Computed values

PET-OMat-S (machine-learned potential) predicts that ordered Si0.5Sn0.5 [R3m] ((0001) plane strained biaxially by -1.5%, remaining dimensions unchanged) has an energy relative to the unstrained cell of 4.810 meV/atom and a mean in-plane stress, positive in tension of -1.913 GPa.

MACE-MPA-0 (machine-learned potential) predicts that YBa2Cu3O7 [Pmmm] (+1% uniaxial strain along [100]) has an energy relative to the unstrained cell of 0.634 meV/atom and a uniaxial stress, positive in tension of 1.455 GPa.